Simulation summary

Calculations on C on N's site in Al7BN8 (Cm) (an ordered alloy, on the 2a site with 1 B + 3 Al neighbours at a mean 1.83 Å) with DD-RSH-CAM (remark: a further charge may be stable; this method missed its lab check) yield a highest stable charge of 3 e and a lowest stable charge of -1 e.
With r2SCAN with HSE06 band edges, we obtain for P on Al's site in alpha-Al2O3 (R-3c) (remark: a further charge may be stable) a highest stable charge of 2 e and a lowest stable charge of -4 e.
With HSE06, we obtain for H on C's site in B4C (Cm) (on the 2a site with 4 B neighbours at a mean 1.56 Å) (remark: this method missed its lab check) a highest stable charge of 1 e and a lowest stable charge of -1 e.
With r2SCAN with HSE06 band edges, we obtain for Nb on Si's site in 4H-SiC (P63mc) (on the 2a site with 4 C neighbours at a mean 1.88 Å) a highest stable charge of 1 e and a lowest stable charge of -1 e.
With r2SCAN+rVV10 with HSE06 band edges, we obtain for Zr on In's site in zinc-blende InSb (F-43m) (remark: this method missed its lab check) a highest stable charge of 1 e and a lowest stable charge of 0.00 e.
Calculations on P on O's site in ferroelectric LiNbO3 (R3c) with r2SCAN with HSE06 band edges (remark: a further charge may be stable; this method missed its lab check) yield a highest stable charge of 5 e and a lowest stable charge of -1 e.
Calculations on the Mo interstitial in zinc-blende InAs (F-43m, No. 216) with HSE06 (remark: a lower state may be missing; a charge may not be stable; a further charge may be stable; this method missed its lab check) yield a highest stable charge of 3 e.
Calculations on La_W defect in a free-standing 2H-WS2 monolayer with dielectric-dependent range-separated hybrid r2SCAN (remark: a further charge may be stable) yield a highest stable charge of 1 e and a lowest stable charge of -2 e.